Computed values

- MnFeCo2Ni4 (P4/mmm), Ir substituting for Co (next to 4 Mn and 8 Ni), 1 in 8: r2SCAN (remark: doubtful: the cell isn't fully relaxed) near-Fermi-level density of states (DOS, window half-width ≈ 0.4 eV) 0.608 states/eV per atom, degree of spin polarisation around E_F -42.00 %, total spin magnetic moment of the cell 50.33 μ_B, largest on-site spin moment 3.555 μ_B
- Y₄NiRu₃Ga (Cm): mBEEF near-Fermi-level density of states (DOS, window half-width ≈ 0.4 eV) 0.744 states/eV per atom
- NbV₂Ga₂ (P4/mbm), neutral Nb-on-vanadium antisite defect, 30-atom cell: SOGGA11 near-Fermi-level density of states (DOS, window half-width ≈ 0.4 eV) 0.603 states/eV per atom
- LaCoGe₃ (I4mm): r2SCAN+rVV10+SOC near-Fermi-level density of states (DOS, window half-width ≈ 0.4 eV) 0.365 states/eV per atom